Within DFT (PBE), YSe in I4/mmm, No. 139 (at a (001) biaxial strain of -2%) is found to have a density of states within about 0.4 eV of the Fermi energy of 0.478 states/eV per atom. Within DFT (PBE), BiGaO₃ in R3c, No. 161 is found to have a unit-cell parameter a of 5.598 Å, a c-axis lattice parameter of 13.98 Å, a calculated density of 8.579 g/cm³, an average nearest-neighbor distance of 2.026 Å and a mean Ga–neighbor distance (6 nearest neighbors) of 2.043 Å. Within DFT (PBEsol), a neutral Hf vacancy in CaHfNi2C2 in P-4m2 (24-atom cell, from the pure elements) (remark: doubtful: it includes the strain energy of another functional's geometry) is found to have a ΔEf of 5.72 eV. A 2D form of HfZrS₄ in C2/m, No. 12 (2-layer slab) was studied in DFT-LDA, where its ionization potential equals 6.29 eV. Co₂Ni in P3̄m1, No. 164 was studied in DFT-LDA, where its net magnetic moment μ equals 1.28 μ_B/atom. an Ag₂PdO₂(100) slab in Immm, No. 71 (d_slab = 10.7 Å) was studied in LAK, where its computed VBM–CBM gap equals 0.00 eV. Within PBEsol+D3(BJ), InAlGaN3 in Cm is found to have an electron effective mass of 0.17 m_0. Within DFT (PBE), a La₂FeAlO₆(112̄0) slab in R3̄, No. 148 (d_slab = 5.5 Å) (remark: not the ground state) is found to have a surface energy of 0.81 J/m2. a LaNi₂Ge₂(100) slab in I4/mmm, No. 139 (d_slab = 4.2 Å) was studied in r2SCAN meta-GGA, where its density of states within about 0.2 eV of the Fermi energy equals 0.825 states/eV per atom. Within r2SCAN meta-GGA, EuAg4Au in Cmmm is found to have a largest local magnetic moment (spin contribution) of 6.571 Bohr magnetons. a BaSeS(010) slab in Cc, No. 9 (d_slab = 7.4 Å) was studied in HSE06@PBE, where its computed VBM–CBM gap equals 2.02 eV. Within DFT (PBEsol), PtIr₃Ge₂Si₂ in Pm, No. 6 is found to have a calculated density of 13.51 g/cm³, an average nearest-neighbor distance of 2.429 Å, a unit-cell parameter a of 5.517 Å, a b-axis lattice constant of 3.498 Å, a c-axis lattice parameter of 6.198 Å and a β (conventional cell) of 90.38 degrees. Within DFT (PBEsol), Nb substituting for W in WMo3C4 in Imm2 (1 in 4) is found to have a unit-cell parameter a of 2.899 Å, a b-axis lattice constant of 11.26 Å, a c-axis lattice parameter of 5.021 Å, a mean dopant–neighbour distance over the 6 closest atoms of 2.220 Å and a ΔV_atom/V_atom of 0.563 %. A Fe substitutional on Mo (next to 2 S and 4 Se) in Mo₂S₃Se in Imm2, No. 44 (on 1 of 8 sublattice sites) was studied in rev-vdW-DF2, where its cell spin magnetic moment equals 2.001 Bohr magnetons and its largest local magnetic moment (spin contribution) equals 1.709 Bohr magnetons. Within DFT (PBEsol), VW₂NbO₈ in Pmmm, No. 47 (remark: doubtful) is found to have a cell volume per atom of 10.9 Å^3/atom. A neutral N vacancy in In2PN in P-4m2 (32-atom cell, from the pure elements) was studied in DFT (PBE), where its ΔEf equals 0.45 eV.